When H interstitial in amorphous Ga-Zn-O (Ga:Zn = 5:1) (charge -1, as a hydroxyl whose O is bonded to Ga at 1.96 Å, Ga at 2.02 Å, Ga at 2.30 Å, with the next O 2.14 Å from H) is calculated with r2SCAN meta-GGA (remark: a learned potential made the glass; this method's wavenumbers just missed their lab check), the harmonic vibrational frequency of the O-H stretch is 3576 cm-1, the bond length d(O-H) is 0.974 Å and the Bader charge on H is 0.62 e.
When TaF5(ad) + Al(N(CH3)2)3(ad) → TaF4(ad) + Al(N(CH3)2)3F(ad) on Al3Ta(110) (Al-terminated) is calculated with harmonic transition-state theory on optB88-vdW//rev-vdW-DF2 (remark: the same calculation in rev-vdW-DF2 missed its lab check on barriers; the barrier may be too low, as DFT didn't follow the whole path), the common logarithm of the rate constant of the forward reaction in s⁻¹ per site, at 200 °C and unit coverages is 5.3, the common logarithm of the rate constant of the forward reaction in s⁻¹ per site, at 300 °C and unit coverages is 6.7, the common logarithm of the rate constant of the forward reaction in s⁻¹ per site, at 400 °C and unit coverages is 7.7 and the common logarithm of the rate constant of the back reaction in s⁻¹ per site, at 300 °C and unit coverages is 6.5.
When a neutral B atom on Ge's site in Ge(001) surface with a 2×1 surface unit cell and Cl termination (1.28 nm² cell) is calculated with HSE06-D3(BJ)//r²SCAN+rVV10 (remark: r2SCAN+rVV10 missed its lab check), the E_seg, 9th → 6th layer (negative if favorable) is -0.01 eV and the segregation energy from the ninth atomic layer to the top atomic layer, with that site's Cl gone to the gas as ½ Cl2 (negative if favourable) is 2.10 eV.
When a C atom (in C2H6N; bonded to 3 H and N; one of 2 alike) of reacted SiMe2(NMe2)2 (split into C4H12NSi (on Al and N) and C2H6N (on Al)) on clean (10-10)-oriented AlN surface (coverage 1.08 per nm²) is calculated with r²SCAN+rVV10 (remark: other products may be lower), the carbon–hydrogen bond length is 1.10 Å, the carbon–nitrogen bond length is 1.45 Å and the Δz above the uppermost heavy atom of the adsorbate-free surface is 2.5 Å.